Simulation summary

formula & case & functional & remark & result \\
\hline
indium gallium oxide (amorphous, 1 In per 2 Ga) & O atom (bonded to 3 In and 1 Ga; 3.91 Å from the defect) at an O vacancy (charge +2; the missing O was bonded to 3 In and 1 Ga; nearest metals Ga at 2.3 Å, In at 2.3 Å, In at 2.4 Å, In at 2.7 Å and Ga at 2.9 Å) & r2SCAN & such values missed their lab check; a learned potential made the glass & quadrupole coupling C_Q of ¹⁷O -3.11 MHz; field-gradient asymmetry η 0.82 \\
Al at the coincidence interface of Mo(110) with two sheets of graphene & one solute atom per 1.12 nm², matched at 16:22 surface cells, rotated by 6.2°, graphene strained by -0.1% and -2.6% & r2SCAN+rVV10 & the same calculation in r2SCAN missed its lab check; an idealized interface, with no sites tried inside the graphene & Rice-Wang change in the work of separation per solute atom (negative if embrittling) (solute on the graphene fracture surface) 4.04 eV; change in the work of separation per area (solute on the graphene fracture surface) 0.58 J/m² \\
dissociation of adsorbed MoOCl$_4$ into adsorbed MoCl$_4$ and O on NH-precovered Mo(321) (10.8 NH per nm²) & 1.11 nm² of surface per periodic cell & optB88-vdW//rev-vdW-DF2 & the same calculation in rev-vdW-DF2 missed its lab check on clean surfaces' barriers; the layer rearranges into a higher form than its reference, and a lower one may exist; a pose with a barely broken bond is lower; an adsorbed state may be short-lived; only an estimate, as no saddle converged & activation barrier from the adsorbed reactant 0.62 eV \\
gaseous SiMe2(nPr) & name: dimethyl(propyl)silicon & G0W0@ωB97X-D3(BJ)//ωB97X-D3(BJ) & not checked against measurements & binding energy of occupied level 1 (counted from the highest, with levels of like energy grouped) 7.4 eV; binding energy of occupied level 2 (counted from the highest, with levels of like energy grouped) 10.4 eV; binding energy of occupied level 3 (counted from the highest, with levels of like energy grouped) 11.0 eV; binding energy of occupied level 4 (counted from the highest, with levels of like energy grouped) 12.2 eV; binding energy of occupied level 5 (counted from the highest, with levels of like energy grouped) 12.2 eV; binding energy of occupied level 6 (counted from the highest, with levels of like energy grouped) 12.8 eV \\
gallium zinc oxide (amorphous, 5 Ga per 1 Zn) & O atom (neighbours Ga at 1.88 Å (which has 5 O), Zn at 1.91 Å (4 O), Ga at 2.01 Å (5 O)), non-defective cell, melt-quench realization 3, spectrum broadened by 1 eV, photon energies calibrated using the experimental ZnO peak & r2SCAN with a full core hole & such values missed their lab check; a learned potential made the glass & onset of the O K-edge absorption (where the cross-section reaches 0.25 Mb) 531.99 eV; centroid of the O K-edge absorption (over 528 to 548 eV) 538.75 eV; peak energy of the O K-edge absorption (1st of 2 peaks) 533.7 eV; peak energy of the O K-edge absorption (2nd of 2 peaks) 539.5 eV \\
amorphous gallium zinc oxide (2:1 Ga:Zn) with one O replaced by F & in place of an O atom that was bonded to two Ga (1.85, 2.03 Å) and two Zn (2.12, 2.15 Å) & DD-PBE0 & a learned potential made the glass; not checked against measurements; one site in one model & Fermi level, counted upwards from the conduction band minimum, at which the ion takes two electrons and parts into a neutral O vacancy and a distant ion (charge +1) -0.16 eV \\
3C-SiC & P$_{\mathrm{Si}}$–V$_{\mathrm{Si}}$ pair, 3C polytype, charge 0, spin 3/2, about Cs symmetry, nucleus: Si with 4 C at 1.84 to 1.90 Å, 3.72 Å from the atom with the most spin, mean of 2 alike & PBEsol on HSE06 geometries & - & net spin on the atom (in its Voronoi cell) 0.013 electrons \\
hydrogen adatom on ruthenium (10$\bar{1}$0) & - & transition-state theory on r2SCAN+rVV10 with PBEsol's prefactor & this method missed its lab check on barriers; the slab's magnetism may be an artefact & rate per path of hopping in the easiest direction (25 °C) 2.8e+10 s⁻¹; rate per path of hopping in the easiest direction (100 °C) 9.5e+10 s⁻¹; rate per path of hopping in the easiest direction (250 °C) 3.9e+11 s⁻¹ \\
amorphous InGaZnO4 of low density (4.75 g/cm³) & O atom (neighbours Zn at 1.89 Å (which has 4 O), Zn at 2.01 Å (4 O), In at 2.07 Å (5 O)), defect-free, quenched sample 7, 1 eV broadening, energy scale calibrated to ZnO's measured peak & r2SCAN with half a core hole & not checked against measurements; a learned potential made the glass & peak cross-section of the O K-edge absorption (1st of 2 peaks) 1.07 Mb; peak cross-section of the O K-edge absorption (2nd of 2 peaks) 0.69 Mb \\
monoclinic ZrO$_2$ & N$_{\mathrm{i}}$ defect, total magnetic moment 0 μB for q = +3 and 1 μB for q = +2 & r2SCAN & from an extrapolated curve; such barriers missed their lab check, and real ones can be far lower & classical capture barrier from the configuration-coordinate curves (electron capture at charge +3) 1.40 eV \\
zircon (ZrSiO$_4$) & V$_{\mathrm{O}}$ defect, charge +1, spin 1/2, about Cs symmetry, nucleus: Si with 3 O at 1.61 Å, with the most spin & HSE06 & this charge is never the stable one & net spin on the atom (in its Voronoi cell) 0.525 electrons; net s spin on the atom (in its PAW sphere) 0.055 electrons; net p spin on the atom (in its PAW sphere) 0.111 electrons; net d spin on the atom (in its PAW sphere) 0.025 electrons \\
gaseous InMe2(SH) & name: dimethyl(sulfanyl)indium & G0W0@ωB97X-D3(BJ)//ωB97X-D3(BJ) & not checked against measurements & binding energy of occupied level 8 (counted from the highest, with levels of like energy grouped) 21.8 eV; binding energy of occupied level 9 (counted from the highest, with levels of like energy grouped) 24.3 eV; binding energy of occupied level 10 (counted from the highest, with levels of like energy grouped) 24.4 eV \\
dissociation of adsorbed Rh(hfac)(CO)$_2$ into adsorbed Rh(CF$_3$C(O)CC(CF$_3$)O)(CO)$_2$ and adsorbed H on Rh(211) carrying 11.2 preadsorbed B atoms per nm² & 1.78 nm² cell, hfac: hexafluoroacetylacetonate & harmonic transition-state theory on rev-vdW-DF2 & this method missed its lab check on clean surfaces' barriers; the surface itself rearranges; may be too fast, as any rise to the separated fragments isn't counted & log10 of the forward rate constant in s⁻¹ (200 °C) 3.4; log10 of the forward rate constant in s⁻¹ (300 °C) 5.0; log10 of the forward rate constant in s⁻¹ (400 °C) 6.1; log10 of the reaction probability per collision from the gas (300 °C) 0.0 \\
Y$_3$Al$_5$O$_{12}$ garnet & Ir$_{\mathrm{Y}}$ defect & r2SCAN & - & Bader charge of the Ir atom (defect charge +3) 2.05 e; Bader charge of the Ir atom (defect charge +2) 1.89 e; Bader charge of the Ir atom (defect charge +1) 1.70 e; Bader charge of the Ir atom (defect charge -1) 0.95 e; Bader charge of the Ir atom (defect charge -2) 0.49 e \\
gas-phase dissociative ionization e⁻ + CrO2Et2 → Cr(O)Et2 + O⁺ + 2 e⁻ & - & r2SCAN-D4//ωB97X-D3(BJ) & not checked against measurements; the double hybrid and the other functionals disagree & thermochemical threshold energy at 0 K 19.57 eV \\
a-In–Ga–Zn–O with cation ratio In:Ga:Zn = 3:1:1 & In atom (bonded to 6 O at 2.09 to 2.40 Å), defect-free, melt-quenched sample 6 & LAK on r2SCAN geometries & such values missed their lab check, which had only other elements; a learned potential made the glass & quadrupole coupling C_Q of ¹¹⁵In -162 MHz \\